According to r²SCAN+rVV10, K3HBrCl (P2_1/m, no. 11) has a mean electron mass of 0.93 m_e.

At the r²SCAN+rVV10 level, BaGdCuTe3 (Cmcm) shows a mean electron mass of 0.54 m_e.